First-principles data

Calculations on VMo8Fe intermetallic (space group R3m) with r²SCAN yield a largest atomic magnetic moment of 2.87 μ_B, a saturation magnetic polarisation Js of 0.17 T, a spin polarization ratio at the Fermi energy (absolute value) of 8 % and an energy change from FM to the most stable non-FM ordering of 27.3 meV per magnetic atom.
With r2SCANh, we obtain for Nb2V4O9 (space group P-3c1) a largest atomic magnetic moment of 2.10 μ_B, a saturation magnetic polarisation Js of 0.00 T and an energy change from FM to the most stable non-FM ordering of -216 meV per magnetic atom.
With r²SCAN, we obtain for the lutetium iridium oxide Lu6IrO12 (space group R-3) a largest atomic magnetic moment of 1.20 μ_B, a saturation magnetic polarisation Js of 0.00 T and an energy change from FM to the most stable non-FM ordering of -4 meV per magnetic atom.
Calculations on TiAu3 intermetallic (space group I4/mmm) with GGA-PBEsol (remark: the magnetic order is undecided) yield a largest atomic magnetic moment of 0.25 μ_B, a saturation magnetic polarisation Js of 0.00 T, a spin polarization ratio at the Fermi energy (absolute value) of 0.00 % and an energy change from FM to the most stable non-FM ordering of -2 meV per magnetic atom.
Calculations on the copper gallium vanadium oxide Cu3Ga2VO6 (space group C2/m) with r2SCAN+U yield a largest atomic magnetic moment of 1.56 μ_B, a saturation magnetic polarisation Js of 0.00 T and an energy change from FM to the most stable non-FM ordering of -3 meV per magnetic atom.
With r2SCAN+U, we obtain for the copper cadmium oxide Cu3CdO4 (space group Pm-3n) a largest atomic magnetic moment of 0.60 μ_B, a saturation magnetic polarisation Js of 0.00 T and an energy change from FM to the most stable non-FM ordering of -70 meV per magnetic atom.
With r2SCAN+U, we obtain for the iron platinum oxide FePtO2 (space group R-3m) a largest atomic magnetic moment of 3.92 μ_B, a saturation magnetic polarisation Js of 0.00 T, a spin polarization ratio at the Fermi energy (absolute value) of 0.00 % and an energy change from FM to the most stable non-FM ordering of -32 meV per magnetic atom.
Calculations on Mn3FePd6 intermetallic (space group Cm) with r²SCAN yield a largest atomic magnetic moment of 4.14 μ_B, a saturation magnetic polarisation Js of 0.00 T, a spin polarization ratio at the Fermi energy (absolute value) of 0.00 % and an energy change from FM to the most stable non-FM ordering of -69 meV per magnetic atom.
With r2SCAN+U, we obtain for Ba3Fe3TaSi2O14 (space group P321) (remark: the magnetic order is undecided) a largest atomic magnetic moment of 3.81 μ_B, a saturation magnetic polarisation Js of 0.17 T and an energy change from FM to the most stable non-FM ordering of -20 meV per magnetic atom.
Calculations on the titanium oxide Ti3O4 (space group C2/m) with r2SCAN+U yield a largest atomic magnetic moment of 0.92 μ_B, a saturation magnetic polarisation Js of 0.00 T and an energy change from FM to the most stable non-FM ordering of -104 meV per magnetic atom.
With r2SCAN+U, we obtain for the barium strontium nickel oxide Ba6SrNi2O9 (space group I4mm) a largest atomic magnetic moment of 1.62 μ_B, a saturation magnetic polarisation Js of 0.00 T and an energy change from FM to the most stable non-FM ordering of -17 meV per magnetic atom.
Calculations on rutile VO2 (space group P42/mnm) with r²SCAN yield a largest atomic magnetic moment of 0.89 μ_B, a saturation magnetic polarisation Js of 0.40 T, a spin polarization ratio at the Fermi energy (absolute value) of 100 % and an energy change from FM to the most stable non-FM ordering of 20 meV per magnetic atom.